First-principles data

Crystal  Symmetry  Method  E_mix (ref. SrAs2S4 and SrAs2Se4, both P1) [meV atom⁻¹]
SrAs2Se2S2  P1  MS-PBEl  -3.271